First-principles data

Crystal  Space group  Functional  Modulus of rigidity [GPa]  Modulus of elasticity in tension [GPa]
AcMo2N9W4  No. 38  DFT-r2SCAN  103  267
Ag4CuIn4Li5O20Sc6  No. 12  DFT-r2SCAN  40  107
C7Ca3Hf7O3  No. 123  DFT-r2SCAN  148  352
NaIrSeS  P3m1  r2SCAN+rVV10  41  105
HfOS  No. 129  r2SCAN+rVV10  102  260
O6RhWY  No. 33  DFT-r2SCAN  86  224
AuGaHf  No. 187  DFT-r2SCAN  71  182
Cl6IMg2Rb3  No. 139  r2SCAN+rVV10  13  33